First-principles data

the aqueous species Ni(C<sub>4</sub>H<sub>5</sub>O<sub>6</sub>)(H<sub>2</sub>O)<sub>4</sub>⁺ (octahedral, triplet, ligand bound by 1 alcohol OH and 1 carboxyl O, protonated at alcohol O, carboxyl O and coordinated alcohol O; ligand, in any protonation state: L-tartrate) was studied in B3LYP-D4/C-PCM with no outer waters, where its bond length from Ni to the ligand's carboxyl O equals 2.037 Å, its bond length from Ni to the ligand's alcohol OH equals 2.076 Å, its shortest bond length from Ni to water equals 2.077 Å and its longest bond length from Ni to water equals 2.099 Å. Within r2SCAN ΔSCF, an O atom (neighbours Ga at 1.83 Å (which has 4 O), Zn at 1.95 Å (4 O), In at 2.06 Å (5 O); 2.53 Å from the defect) at an O vacancy (charge 0; the missing O was bonded to 1 In and 2 Zn; nearest metals Zn at 1.9 Å, In at 1.9 Å, Zn at 2.3 Å, Ga at 2.8 Å and Ga at 3.0 Å) in amorphous InGaZnO4 (remark: not checked against measurements; a learned potential made the glass) is found to have a core-level O 1s binding-energy shift (relative to its element's mean in the defect-free film) of 0.17 eV. polar orthorhombic (Pca21) Hf<sub>0.5</sub>Zr<sub>0.5</sub>O<sub>2</sub> with Mg on 6.25% of the cation sites and compensating vacancies on 3.12% of the O sites ((001) film at -2% biaxial strain, one quasi-random Hf15Zr15Mg2O62 cell) was studied in r2SCAN+rVV10, where its density equals 8.118 g/cm³ and its effective polar phonon frequency equals 303 cm-1. Within r2SCAN+rVV10, the reaction AsCl3(g) → AsCl2* + Cl* (dissociative adsorption; the two halves go to opposite ends of two neighbouring dimers) at whichever two nearby dimer atoms give the lowest path (bare Si and bare Si) on clean Si(001)-2x1 (2.36 nm² cell) (remark: not checked against measurements) is found to have a reaction energy (from the separated reactants to the product, at the best site found) of -3.28 eV. Within DD-PBE0 on HSE06 geometries, an interstitial N atom in monoclinic ZrO<sub>2</sub> (space group P2<sub>1</sub>/c) (charge +2, spin 1/2, about C1 symmetry, nucleus: O with 1 N at 1.35 Å and 3 Zr at 2.24 to 2.46 Å, 1.35 Å from the atom with the most spin) is found to have an isotropic ¹⁷O hyperfine coupling a of -15.6 MHz, an axial ¹⁷O hyperfine coupling b (A∥ = a + 2b) of -26.8 MHz, a quadrupole coupling eQVzz/h of ¹⁷O of -11.4 MHz and a net spin on the atom (in its Voronoi cell) of 0.142 electrons. The band of the skeletal bend at CH bonded to two C and Hf (the higher in wavenumber of 2 such; 2 modes per cell) at the reacting site after the step O-H* + Hf(MeCp)2Me(OMe) → O-Hf(MeCp)2(OMe)* + CH4 on α-cristobalite SiO2(101) with 4.9 single silanols per nm² (1.6 nm² cell) was studied in PBEsol (remark: such values missed their lab check in r2SCAN+rVV10; the product may have lower forms), where its harmonic wavenumber (intensity-weighted mean) equals 841 cm-1. An interstitial H atom in zircon-type HfSiO<sub>4</sub> (charge +1, C1 symmetry, local vibrational mode: the 4th highest of 4, mostly of atoms other than the defect's H, in a phonon gap) was studied in r2SCAN (remark: its lab check passed, but had no case like this), where its harmonic wavenumber equals 770 cm-1, its harmonic wavenumber (D in place of the defect's H) equals 760 cm-1 and its harmonic wavenumber (¹⁸O in place of ¹⁶O at an O 1.00 Å from the defect's H) equals 745 cm-1. Within ωB97M-V//ωB97X-D3(BJ), the dissociation of an isolated ReOF molecule into ReO and F⁻ upon capture of a free electron (remark: not checked against measurements; a ground state's spin is unsure; lacks the spin-orbit correction) is found to have a thermochemical threshold energy at 0 K of 2.56 eV. Within ωB97M-V//ωB97X-D3(BJ), the gas-phase reaction MoOS⁻ → MoO⁻ + S (remark: not checked against measurements; a ground state's spin is unsure) is found to have a dissociation energy at 0 K of 5.89 eV. one ruthenium atom on an unsupported GaSe monolayer with one selenium vacancy on the upper side was studied in RPBE on r2SCAN+rVV10 geometries (remark: not checked against measurements; the highest hop lies on one face, not in the crossing; assumes that the spin changes freely; leaving the opening costs more), where its barrier to pass through the sheet from its deepest site equals 5.03 eV. gaseous Ge(dmamp) (name: (1-dimethylamino-2-methyl-2-propoxo)germanium) was studied in ωB97M-V without VV10//ωB97X-D3(BJ), where its dipole moment equals 4.85 D. Within r2SCAN+rVV10, a surface Al atom (bonded to 6 Ru and Al, and to N of the adsorbate; level with the adsorbate-free surface's top heavy atom) beside reacted NF3 (split into N (on Al and Ru) and 3 × F (on Al and Ru)) on clean RuAl(110) slab (coverage 1.00 per nm²) (remark: other products may be lower) is found to have a shortest bond length Al-Ru of 2.54 Å, a longest bond length Al-Ru of 2.71 Å, a bond length Al-Al of 2.84 Å and a bond length Al-N (to the adsorbate) of 2.04 Å. Within LDA, wurtzite-type AlN with yttrium substituted on 50% of the cation sites (stress-free, one quasi-random Al24Y24N48 cell, uniform polarization reversal through the layered hexagonal structure) (remark: not checked against measurements) is found to have a switching barrier of 113.6 meV per formula unit and an energy of the reversed state relative to the start, with the dopants left in place of 9.4 meV per formula unit. Within r2SCAN+rVV10//rev-vdW-DF2, the reaction Mo(N(CH3)2)4* → Mo(CH3NCH2)(N(CH3)2)3* + H* on Mo(110) precovered with 11.4 H per nm² (1.75 nm² cell) (remark: the same calculation in rev-vdW-DF2 missed its lab check on clean surfaces' barriers) is found to have an activation barrier from the adsorbed reactant of 0.64 eV, an energy of the transition state relative to the gas-phase reactant of -2.66 eV and an energy of the transition state less that on the clean surface, both relative to the gas of 1.30 eV. a single gas-phase pair of neutral Cd and Au atoms (lowest electronic state found, spin-unrestricted) was studied in scalar-relativistic LDA (remark: unlike r2SCAN's), where its net number of unpaired spins (0.5 Å apart) equals 3, its net number of unpaired spins (1 Å apart) equals 1 and its net number of unpaired spins (1.1 Å apart) equals 1. wurtzite-type AlN with scandium substituted on 50% of the cation sites ((0001) film at -3% biaxial strain, one quasi-random Al24Sc24N48 cell) was studied in r2SCAN+rVV10, where its effective coordination number of Al equals 4.0, its mean bond length of Al equals 1.900 Å, its effective coordination number of Sc equals 4.0, its mean bond length of Sc equals 2.068 Å, its effective coordination number of N equals 3.8 and its mean bond length of N equals 1.965 Å.